{"compound": "Ti5Sn2P2", "space_group": "Cmce", "method": "r2SCAN", "avg. Bader vol. (Ti) [Å³]": 11.2, "avg. Bader vol. (Sn) [Å³]": 29.3, "avg. Bader vol. (P) [Å³]": 19.8}
{"compound": "Mg4Au2Ge", "space_group": "R-3m", "method": "r2SCAN", "density of electronic states at εF [per eV per atom]": 0.27}
{"compound": "ZrGaSn", "space_group": "Cmcm, no. 63", "method": "r2SCAN", "EFG tensor eigenvalue Vzz for Zr [×10²¹ V/m²]": -2.46, "asymmetry parameter η of the Zr EFG tensor": 0.41, "Zr NQCC (absolute value) [MHz]": 10.5, "frequency of the uppermost Zr NQR line [MHz]": 3.05, "EFG tensor eigenvalue Vzz for Ga [×10²¹ V/m²]": 6.49, "asymmetry parameter η of the Ga EFG tensor": 0.64}
{"compound": "Sc2S", "space_group": "P63/mmc, no. 194", "method": "r2SCAN", "S NQCC (absolute value) [MHz]": 3.73, "frequency of the uppermost S NQR line [MHz]": 1.87}
{"compound": "Tl2Ra2Ca2Cu3O10", "space_group": "Imm2, no. 44", "method": "r²SCAN+U", "Tl 6s electron count per atom (filled states)": 1.0, "centre of gravity of the occupied Tl 6s states with respect to the Fermi energy [eV]": -6.95, "Tl 6p electron count per atom (filled states)": 0.7, "centre of gravity of the occupied Tl 6p states with respect to the Fermi energy [eV]": -4.52, "Cu 3d electron count per atom (filled states)": 9.3, "centre of gravity of the occupied Cu 3d states with respect to the Fermi energy [eV]": -4.12}
{"compound": "(NH4)3(HSO4)(SO4)", "space_group": "C2, no. 5", "method": "r²SCAN+rVV10", "O 2p electron count per atom (filled states)": 4.9, "O 2p-band center vs. VBM (occupied states) [eV]": -2.78}
{"compound": "BaMgB12", "space_group": "Fm-3m, no. 225", "method": "r2SCAN", "cell volume per atom [Å^3/atom]": 10.5}
{"compound": "Sc(TeO3)F", "space_group": "Pnna", "method": "HSE06", "calculated direct band gap [eV]": 4.76, "calculated E_gap with SO coupling [eV]": 4.56, "calculated Eg^dir (with SOC) [eV]": 4.73}